DFT results

LAK on r²SCAN geometries run on amorphous InGaZnO4 quenched at 270 K/ps, O atom (bonded to 2 Ga and 1 Zn; 2.28 Å from the defect) at an O vacancy (charge +2; the missing O was bonded to 1 In, 1 Ga and 1 Zn; nearest metals Ga at 1.7 Å, Zn at 2.4 Å, In at 2.9 Å, Zn at 3.1 Å and In at 3.6 Å) (remark: such values missed their lab check; a learned potential made the glass; the structure isn't a minimum in HSE06) finished: C_Q(¹⁷O) = -6.01 MHz